Computed values

GaInTe$_3$ (C2, #5), (100) facet, 19.1 Å film by MS1 (remark: doubtful: the cell's symmetry or starting geometry may have kept it from a lower structure) → conduction band minimum below the vacuum level 4.54 eV